DFT-PBEsol gives PuAl3 in Pm-3m, cubic an incompressibility of 87 GPa.
rVV10 gives Pb2GeCl6 in R-3m, rhombohedral an incompressibility of 21 GPa.
DFT-r2SCAN gives CoRuNi2Cu8 in I4/mmm, tetragonal an incompressibility of 184 GPa.
DFT-HSE06 predicts that SrAg4Ge3 in P4/mmm, tetragonal (on the lattice of SrZn4Ge3) has an incompressibility of 93 GPa.
MACE-MPA-0 (machine-learned potential) gives CdZn6Te7 in R3m an incompressibility of 44 GPa.
PET-OMat-S (machine-learned potential) predicts that Ta3CoBi in P21/m has an incompressibility of 135 GPa.
SevenNet-l3i5+D3(BJ) (machine-learned potential) predicts that Rb2LaInO4 in P2/m, monoclinic has an incompressibility of 76 GPa.
SevenNet-0 (machine-learned potential) gives CaIrGaSn in Cmc21, orthorhombic an incompressibility of 68 GPa.
rVV10 predicts that NiS2 (nickel disulfide) in P63mc, hexagonal has an incompressibility of 57 GPa. Experimentally, NiS2 (vaesite, Pa-3) has a bulk modulus of 109 GPa (linear P-V fit to 4 GPa, static compression).
MACE-MPA-0 (machine-learned potential) predicts that Ni2AlB2 in Cmmm, orthorhombic has an incompressibility of 189 GPa.
PET-MAD-S 1.6 (machine-learned potential) predicts that Zr3VC2P2 in P-3m1, trigonal has an incompressibility of 171 GPa.
HSE06+D3(BJ) gives C14H8Se2 in P21/c, monoclinic (on the lattice of C14H8S2) an incompressibility of 16 GPa.
PET-OMAD-S (machine-learned potential) gives Nb4TaC5 in I4/m, tetragonal an incompressibility of 276 GPa.
DFT-r2SCAN predicts that YScCS in P63mc, hexagonal has an incompressibility of 121 GPa.
SevenNet-0 (machine-learned potential) predicts that MgGd3O in R-3m, rhombohedral has an incompressibility of 57 GPa.
DFT-PBEsol gives RaO (radium oxide) in F-43m, cubic an incompressibility of 49 GPa.